Calculated properties

| formula | symmetry | system | theory | work function [eV] |
|---|---|---|---|---|
| Sc4Pd2AgIn(10-10) surface | R-3m | film 6.8 angstroms in thickness | rev-vdW-DF2 | 3.70 |